| formula | system | theory | remark | result |
|---|---|---|---|---|
| amorphous InGaZnO_x (In/Ga/Zn molar ratio 3/1/1) | O atom (bonded to 3 In and 1 Zn; 3.13 Å from the defect) at an O vacancy with one H 2.9 Å away (charge -1; as H on metal; the missing O was bonded to 2 In, 1 Ga and 1 Zn; the metals nearest to the vacant site are In at 1.4 Å, Ga at 1.7 Å, In at 2.5 Å, Zn at 2.5 Å and In at 3.6 Å) | r2SCAN | such values missed their lab check; a learned potential made the glass; metals trap two of the electrons, and in HSE06 such forms are almost never as stable as charge +1 | C_Q(¹⁷O) 2.53 MHz; quadrupolar asymmetry parameter η_Q 0.81 |
| amorphous InGaZnO_x (In/Ga/Zn molar ratio 2/3/1) | O atom (bonded to 2 In and 2 Ga; 3.33 Å from the defect) at an O vacancy with one H 6.0 Å away (charge -1; as H on metal; the missing O was bonded to 1 In and 2 Ga; the metals nearest to the vacant site are In at 2.0 Å, Zn at 2.3 Å, Ga at 2.5 Å, Ga at 3.0 Å and In at 3.1 Å) | LAK on r2SCAN geometries | such values missed their lab check; a learned potential made the glass; it may ionize in a larger cell; metals trap two of the electrons, and in HSE06 such forms are almost never as stable as charge +1; the sign means little, as η is near 1 | C_Q(¹⁷O) -3.09 MHz |
| amorphous InGaZnO_x (In/Ga/Zn molar ratio 5/1/6) | O atom (bonded to 2 In and 2 Zn; 3.61 Å from the defect) at interstitial H (charge +1; as a hydroxyl; nearest metals Zn at 2.4 Å, Ga at 2.5 Å, In at 2.7 Å, In at 2.7 Å and In at 3.0 Å) | HSE06 on r2SCAN geometries | such values missed their lab check; a learned potential made the glass; includes a lasting rearrangement of the glass; the sign means little, as η is near 1 | C_Q(¹⁷O) 1.30 MHz |
| non-crystalline In-Zn oxide of metal composition In:Zn = 2:1 | O atom (bonded to 4 In; 3.06 Å from the defect) at an O vacancy holding two H (charge +2; as one H on metal and a hydroxyl; the missing O was bonded to 3 In and 1 Zn; nearest metals In at 2.1 Å, In at 2.1 Å, In at 2.6 Å, Zn at 2.9 Å and In at 3.2 Å) | r2SCAN | such values missed their lab check; a learned potential made the glass; the sign means little, as η is near 1 | C_Q(¹⁷O) 2.03 MHz; quadrupolar asymmetry parameter η_Q 0.94 |
| amorphous Ga2O3 | O atom (bonded to 3 Ga at 1.82 to 1.94 Å) (the higher in coupling of 2 such), defect-free, quenched sample 8 | r2SCAN with semicore states | such values missed their lab check; a learned potential made the glass | C_Q(¹⁷O) 6.72 MHz |
| amorphous In-Zn oxide (In:Zn = 1:3) | O atom (bonded to 2 In and 2 Zn; 3.33 Å from the defect) at interstitial H (charge +1; as a hydroxyl; nearest metals Zn at 2.4 Å, Zn at 2.4 Å, Zn at 2.6 Å, Zn at 2.6 Å and In at 2.6 Å) | r2SCAN | such values missed their lab check; a learned potential made the glass | C_Q(¹⁷O) 2.40 MHz; quadrupolar asymmetry parameter η_Q 0.59 |
| non-crystalline In-Zn oxide of metal composition In:Zn = 1:5 | O atom (bonded to 4 Zn; 3.59 Å from the defect) at interstitial H (charge +1; as a hydroxyl; nearest metals Zn at 2.2 Å, Zn at 2.4 Å, Zn at 2.4 Å, Zn at 2.7 Å and In at 2.7 Å) | r2SCAN | such values missed their lab check; a learned potential made the glass; includes a lasting rearrangement of the glass | C_Q(¹⁷O) 2.81 MHz; quadrupolar asymmetry parameter η_Q 0.71 |
| amorphous InGaZnO_x (In/Ga/Zn molar ratio 3/2/1) | O atom (bonded to 1 In, 1 Ga and 1 Zn; to 1 In, 1 Ga and 2 Zn without the defect; 3.30 Å from the defect) at an O vacancy with one H 2.4 Å away (charge -1; as H on metal; the missing O was bonded to 1 In, 1 Ga and 2 Zn; the metals nearest to the vacant site are In at 1.7 Å, In at 1.9 Å, Ga at 2.5 Å, In at 2.5 Å and In at 3.4 Å) | LAK on r2SCAN geometries | such values missed their lab check; a learned potential made the glass; it may ionize in a larger cell; metals trap two of the electrons, and in HSE06 such forms are almost never as stable as charge +1 | C_Q(¹⁷O) -3.76 MHz |
| amorphous InGaZnO_x (In/Ga/Zn molar ratio 1/1/4) | O atom (bonded to 1 In and 3 Zn; 3.07 Å from the defect) at an O vacancy with one H 3.0 Å away (charge -1; as H on metal; the missing O was bonded to 1 In and 2 Zn; the metals nearest to the vacant site are In at 1.5 Å, Zn at 1.7 Å, Zn at 2.6 Å, Ga at 3.1 Å and Zn at 3.1 Å) | LAK on r2SCAN geometries | such values missed their lab check; a learned potential made the glass; metals trap two of the electrons, and in HSE06 such forms are almost never as stable as charge +1 | C_Q(¹⁷O) 3.30 MHz |
| amorphous InGaZnO_x (In/Ga/Zn molar ratio 1/3/6) | O atom (bonded to 1 In, 1 Ga and 1 Zn at 1.82 to 2.03 Å), undefected host, quenched structure no. 7 | r2SCAN with semicore states | such values missed their lab check; a learned potential made the glass | C_Q(¹⁷O) 4.64 MHz |
| non-crystalline In-Zn oxide of metal composition In:Zn = 1:2 | O atom (bonded to 1 In and 3 Zn; 3.30 Å from the defect) at an O vacancy (charge +2; the missing O was bonded to 2 In and 2 Zn; nearest metals Zn at 1.9 Å, In at 1.9 Å, Zn at 2.0 Å, In at 2.5 Å and Zn at 3.0 Å) | LAK on r2SCAN geometries | such values missed their lab check; a learned potential made the glass | C_Q(¹⁷O) 2.02 MHz |
| non-crystalline Ga-Zn oxide of metal composition Ga:Zn = 5:1 | O atom (bonded to 2 Ga and 1 Zn; 3.68 Å from the defect) at interstitial H (charge -1; as a hydroxyl; nearest metals Ga at 2.3 Å, Ga at 2.4 Å, Ga at 2.6 Å, Zn at 2.7 Å and Ga at 3.1 Å) | LAK on r2SCAN geometries | such values missed their lab check; a learned potential made the glass; metals trap two of the electrons | C_Q(¹⁷O) -2.72 MHz |
| non-crystalline In-Zn oxide of metal composition In:Zn = 5:1 | O atom (bonded to 2 In and 1 Zn at 1.93 to 2.11 Å), undefected host, quenched structure no. 7 | LAK on r2SCAN geometries | such values missed their lab check; a learned potential made the glass | C_Q(¹⁷O) 5.33 MHz |
| amorphous InGaZnO_x (In/Ga/Zn molar ratio 2/1/3) | O atom (bonded to 2 In and 2 Zn at 1.92 to 2.28 Å), undefected host, quenched structure no. 3 | LAK on r2SCAN geometries | such values missed their lab check; a learned potential made the glass | C_Q(¹⁷O) 1.65 MHz |
| amorphous In-Ga-Zn oxide (In:Ga:Zn = 1:4:1) | O atom (neighbours Ga at 1.84 Å (which has 4 O), Ga at 1.97 Å (3 O), In at 2.14 Å (6 O); 2.52 Å from the defect) at an O vacancy with one H 2.6 Å away (charge -1; as H on metal; the missing O was bonded to 1 In and 2 Ga; the metals nearest to the vacant site are Ga at 1.4 Å, In at 1.9 Å, Ga at 2.1 Å, Zn at 3.1 Å and Ga at 3.4 Å) | HSE06 on r2SCAN geometries | such values missed their lab check; a learned potential made the glass; metals trap two of the electrons, and in HSE06 such forms are almost never as stable as charge +1 | C_Q(¹⁷O) 5.76 MHz; quadrupolar asymmetry parameter η_Q 0.23 |
| non-crystalline Ga-Zn oxide of metal composition Ga:Zn = 1:1 | O atom (bonded to 2 Ga and 1 Zn at 1.83 to 2.05 Å) (the higher in coupling of 2 such), undefected host, quenched structure no. 5 | LAK on r2SCAN geometries | such values missed their lab check; a learned potential made the glass | C_Q(¹⁷O) 6.04 MHz |
| amorphous InGaZnO_x (In/Ga/Zn molar ratio 4/1/1) | O atom (bonded to 3 In and 1 Zn; 3.96 Å from the defect) at interstitial H (charge -1; as a hydroxyl; nearest metals In at 2.6 Å, In at 2.7 Å, In at 2.7 Å, In at 3.0 Å and In at 3.1 Å) | LAK on r2SCAN geometries | such values missed their lab check; a learned potential made the glass; it may ionize in a larger cell; metals trap two of the electrons, and in HSE06 such forms are almost never as stable as charge +1 | C_Q(¹⁷O) -1.33 MHz |
| amorphous In-Ga oxide (In:Ga = 1:1) | O atom (bonded to 3 In and 1 Ga; 3.80 Å from the defect) at two interstitial H from a split H2 (charge 0; as one H on metal and a hydroxyl; the metals nearest to either H are In at 1.8 Å, Ga at 2.3 Å, In at 2.7 Å, In at 2.7 Å and In at 2.8 Å) | HSE06 on r2SCAN geometries | such values missed their lab check; a learned potential made the glass; the sign means little, as η is near 1 | C_Q(¹⁷O) 2.73 MHz |
| non-crystalline In-Ga oxide of metal composition In:Ga = 1:5 | O atom (bonded to 3 Ga; 2.64 Å from the defect) at interstitial H (charge +1; as a hydroxyl; nearest metals Ga at 2.4 Å, Ga at 2.5 Å, Ga at 2.7 Å, Ga at 2.7 Å and In at 3.5 Å) | r2SCAN | such values missed their lab check; a learned potential made the glass; includes a lasting rearrangement of the glass | C_Q(¹⁷O) 5.17 MHz; quadrupolar asymmetry parameter η_Q 0.31 |
| non-crystalline Ga-Zn oxide of metal composition Ga:Zn = 1:5 | O atom (bonded to 1 Ga and 2 Zn; 3.34 Å from the defect) at an O vacancy holding one H (charge -1; as H on metal; the missing O was bonded to 1 Ga and 3 Zn; nearest metals Zn at 1.6 Å, Zn at 2.2 Å, Zn at 2.2 Å, Ga at 2.3 Å and Zn at 3.3 Å) | r2SCAN | such values missed their lab check; a learned potential made the glass; it may ionize in a larger cell; metals trap two of the electrons, and in HSE06 such forms are almost never as stable as charge +1 | C_Q(¹⁷O) 5.30 MHz; quadrupolar asymmetry parameter η_Q 0.56 |
| non-crystalline Ga-Zn oxide of metal composition Ga:Zn = 2:1 | O atom (bonded to 3 Ga at 1.82 to 1.97 Å), undefected host, quenched structure no. 8 | r2SCAN with semicore states | such values missed their lab check; a learned potential made the glass | C_Q(¹⁷O) 6.09 MHz |
| amorphous In-Ga oxide (In:Ga = 2:1) | O atom (bonded to 1 In and 2 Ga; 2.93 Å from the defect) at an O vacancy holding two H (charge +2; as one H on metal and a hydroxyl; the missing O was bonded to 4 In; nearest metals In at 2.1 Å, In at 2.2 Å, In at 2.5 Å, In at 2.6 Å and Ga at 3.6 Å) | r2SCAN | such values missed their lab check; a learned potential made the glass | C_Q(¹⁷O) 5.64 MHz; quadrupolar asymmetry parameter η_Q 0.22 |
| a-InGaZnO₄ cooled at a rate of 270 × 10¹² K/s | O atom (bonded to 1 In and 3 Zn; 3.21 Å from the defect) at an O vacancy with one H 4.0 Å away (charge -1; as H on metal; the missing O was bonded to 2 In and 1 Ga; the metals nearest to the vacant site are Zn at 1.7 Å, In at 2.0 Å, In at 2.5 Å, Zn at 3.0 Å and Ga at 3.5 Å) | LAK on r2SCAN geometries | such values missed their lab check; a learned potential made the glass; it may ionize in a larger cell; metals trap two of the electrons, and in HSE06 such forms are almost never as stable as charge +1; the sign means little, as η is near 1 | C_Q(¹⁷O) 2.10 MHz |
| non-crystalline Ga-Zn oxide of metal composition Ga:Zn = 1:2 | O atom (neighbours Ga at 1.86 Å (which has 4 O), Ga at 1.91 Å (3 O), Zn at 1.99 Å (4 O); 2.02 Å from the defect) at an O vacancy (charge 0; the missing O was bonded to 1 Ga and 3 Zn; nearest metals Ga at 1.4 Å, Zn at 2.0 Å, Zn at 2.4 Å, Zn at 2.5 Å and Ga at 3.4 Å) | HSE06 on r2SCAN geometries | such values missed their lab check; a learned potential made the glass; includes a lasting rearrangement of the glass | C_Q(¹⁷O) 3.24 MHz; quadrupolar asymmetry parameter η_Q 0.40 |
| non-crystalline In-Ga oxide of metal composition In:Ga = 1:2 | O atom (bonded to 3 In and 1 Ga; 3.20 Å from the defect) at interstitial H (charge +1; as a hydroxyl; nearest metals In at 2.5 Å, In at 2.5 Å, In at 2.7 Å, Ga at 2.7 Å and Ga at 2.7 Å) | r2SCAN | such values missed their lab check; a learned potential made the glass | C_Q(¹⁷O) -1.71 MHz; quadrupolar asymmetry parameter η_Q 0.71 |
| non-crystalline In-Ga oxide of metal composition In:Ga = 3:1 | O atom (bonded to 4 In; 3.86 Å from the defect) at an O vacancy (charge +2; the missing O was bonded to 4 In; nearest metals In at 2.2 Å, In at 2.4 Å, In at 2.7 Å, In at 2.7 Å and In at 3.3 Å) | LAK on r2SCAN geometries | such values missed their lab check; a learned potential made the glass; includes a lasting rearrangement of the glass | C_Q(¹⁷O) 2.80 MHz |
| amorphous In2O3 | O atom (bonded to 4 In at 2.08 to 2.36 Å), defect-free, quenched sample 5 | r2SCAN with semicore states | such values missed their lab check; a learned potential made the glass | C_Q(¹⁷O) -3.33 MHz |
| amorphous InGaZnO_x (In/Ga/Zn molar ratio 10/1/1) | O atom (bonded to 3 In and 1 Zn; 3.49 Å from the defect) at interstitial H (charge +1; as a hydroxyl; nearest metals Zn at 2.5 Å, In at 2.8 Å, In at 2.9 Å, In at 2.9 Å and In at 3.0 Å) | HSE06 on r2SCAN geometries | such values missed their lab check; a learned potential made the glass | C_Q(¹⁷O) 3.39 MHz |
| amorphous InGaZnO_x (In/Ga/Zn molar ratio 2/1/2) | O atom (bonded to 2 In, 1 Ga and 1 Zn; 3.35 Å from the defect) at interstitial H (charge -1; as a hydroxyl; nearest metals In at 2.7 Å, Zn at 2.7 Å, Zn at 2.7 Å, Ga at 2.9 Å and Zn at 3.0 Å) | r2SCAN | such values missed their lab check; a learned potential made the glass; metals trap two of the electrons, and in HSE06 such forms are almost never as stable as charge +1; includes a lasting rearrangement of the glass | C_Q(¹⁷O) -3.09 MHz; quadrupolar asymmetry parameter η_Q 0.23 |
| amorphous InGaZnO_x (In/Ga/Zn molar ratio 1/2/1) | O atom (bonded to 1 In, 1 Ga and 2 Zn; 2.78 Å from the defect) at an O vacancy holding one H (charge -1; as H on metal; the missing O was bonded to 1 In, 1 Ga and 1 Zn; nearest metals In at 1.6 Å, Zn at 1.9 Å, Ga at 2.1 Å, Ga at 3.1 Å and Ga at 3.3 Å) | r2SCAN | such values missed their lab check; a learned potential made the glass; it may ionize in a larger cell; metals trap two of the electrons, and in HSE06 such forms are almost never as stable as charge +1; includes a lasting rearrangement of the glass | C_Q(¹⁷O) 3.38 MHz; quadrupolar asymmetry parameter η_Q 0.40 |
| non-crystalline In-Zn oxide of metal composition In:Zn = 1:1 | O atom (neighbours In at 2.10 Å (which has 6 O), In at 2.14 Å (5 O), In at 2.15 Å (6 O); 2.86 Å from the defect) at interstitial H (charge -1; as H on metal; nearest metals Zn at 1.6 Å, In at 1.9 Å, Zn at 2.2 Å, In at 3.2 Å and In at 3.2 Å) | LAK on r2SCAN geometries | such values missed their lab check; a learned potential made the glass; usually not the lowest form at this charge | C_Q(¹⁷O) 4.86 MHz; quadrupolar asymmetry parameter η_Q 0.34 |